Calculated properties

formula & symmetry & method & mean atomic volume [Å3/atom] \\
\hline
CaZnOS & P6$_{3}$mc, No. 186 & MACE-MPA-0 (machine-learned potential) & 17.7 \\
CaSb2S3O & Cm & r²SCAN & 25.2 \\